Compound	System	Method	Remark	Result
polar orthorhombic Hf₀.₅Zr₀.₅O₂ with Te substituting for 6.25% of the cations	cell relaxed to zero stress, single Hf₁₅Zr₁₅Te₂O₆₄ SQS, lowest-energy polarization inversion path found with no imposed uniformity, 32 f.u.	r²SCAN	not checked against measurements	ferroelectric switching barrier 54.6 meV per formula unit
Al₀.₇₅Sc₀.₂₅N (wurtzite), Ca content 2.08% and Hf content 2.08% of cation sites	cell relaxed to zero stress, single Al₃₄Sc₁₂HfCaN₄₈ SQS, lowest-energy polarization inversion path found with no imposed uniformity, 48 f.u.	r²SCAN+rVV10	not checked against measurements	ferroelectric switching barrier 74.9 meV per formula unit
Y,Gd-codoped polar orthorhombic (Pca2_1) Hf₀.₅Zr₀.₅O₂ with Y on 6.25% and Gd on 6.25% of the cation sites and compensating vacancies on 3.12% of the O sites	cell relaxed to zero stress, single Hf₁₄Zr₁₄Y₂Gd₂O₆₂ SQS, lowest-energy polarization inversion path found with no imposed uniformity, 32 f.u.	r²SCAN+rVV10	not checked against measurements	ferroelectric switching barrier 63.6 meV per formula unit
wurtzite ZnO with Be on 33.3% of the cation sites	stress-free, one quasi-random Zn32Be16O48 cell, lowest unconstrained path found for polarization reversal in 48 formula units	r²SCAN	not checked against measurements	ferroelectric switching barrier 52.5 meV per formula unit
Y,Ge-codoped polar orthorhombic (Pca2_1) Hf₀.₅Zr₀.₅O₂ with Y on 6.25% and Ge on 3.12% of the cation sites and compensating vacancies on 1.56% of the O sites	σ = 0, one Zr₁₅Hf₁₄Y₂GeO₆₃ SQS supercell, coherent polarization reversal with polar/spacer layer exchange	HSE06 on r²SCAN+rVV10 geometries	not checked against measurements	ferroelectric switching barrier 36.2 meV per formula unit
polar orthorhombic (Pca21) HfO2 with Y on 12.5% of the cation sites and Ta on 12.5% of the cation sites	stress-free, one quasi-random Hf24Y4Ta4O64 cell, lowest unconstrained path found for polarization reversal in 32 formula units	HSE06 on r²SCAN+rVV10 geometries	not checked against measurements	ferroelectric switching barrier 34.0 meV per formula unit
polar orthorhombic HfO₂ with Sn substituting for 12.5% of the cations	σ = 0, one Hf₂₈Sn₄O₆₄ SQS supercell, coherent polarization reversal with polar/spacer layer exchange	r²SCAN+rVV10	not checked against measurements	ferroelectric switching barrier 49.3 meV per formula unit; reaction energy of polarization switching, E_final − E_initial, without dopant rearrangement 0.7 meV per formula unit; Ps = ΔP/2 along the c axis 50.6 μC/cm2
polar orthorhombic (Pca21) ZrO2 with Ni on 9.38% of the cation sites and compensating vacancies on 4.69% of the O sites	stress-free, one quasi-random Zr29Ni3O61 cell, uniform polarization reversal with oxygen crossing the cation planes, through Pbcm	r²SCAN+rVV10	not checked against measurements	ferroelectric switching barrier 141.6 meV per formula unit; reaction energy of polarization switching, E_final − E_initial, without dopant rearrangement 39.8 meV per formula unit; Ps = ΔP/2 along the c axis 72.5 μC/cm2
Y,Ce-codoped polar orthorhombic (Pca2_1) ZrO₂ with Y on 12.5% and Ce on 6.25% of the cation sites and compensating vacancies on 3.12% of the O sites	no applied stress, one quasirandom Zr₂₆Y₄Ce₂O₆₂ supercell, single-domain homogeneous reversal by way of the T phase (P4_2/nmc)	r²SCAN	not checked against measurements; the polar phase is strongly distorted; includes an atom's hop to another site	ferroelectric switching barrier 11.1 meV per formula unit; reaction energy of polarization switching, E_final − E_initial, without dopant rearrangement 4.9 meV per formula unit; Ps = ΔP/2 along the c axis 29.2 μC/cm2
polar orthorhombic (Pca21) Hf0.5Zr0.5O2 with Pb on 9.38% of the cation sites and compensating vacancies on 4.69% of the O sites	stress-free, one quasi-random Zr15Hf14Pb3O61 cell, lowest unconstrained path found for polarization reversal in 32 formula units	r²SCAN+rVV10	not checked against measurements	ferroelectric switching barrier 41.3 meV per formula unit
Al,Y-codoped polar orthorhombic (Pca2_1) ZrO₂ with Al on 3.12% and Y on 3.12% of the cation sites and compensating vacancies on 1.56% of the O sites	cell relaxed to zero stress, single Zr₃₀AlYO₆₃ SQS, lowest-energy polarization inversion path found with no imposed uniformity, 32 f.u.	LDA	not checked against measurements	ferroelectric switching barrier 11.9 meV per formula unit
wurtzite AlN doped with 16.7% In on the cation sites	(0001) epitaxial film, biaxial strain of -3%, alloy modelled by one Al₄₀In₈N₄₈ SQS, spatially uniform P reversal passing through hexagonal BN-like layers	r²SCAN	not checked against measurements	ferroelectric switching barrier 706.1 meV per formula unit; reaction energy of polarization switching, E_final − E_initial, without dopant rearrangement 0.5 meV per formula unit; Ps = ΔP/2 along the c axis 144.3 μC/cm2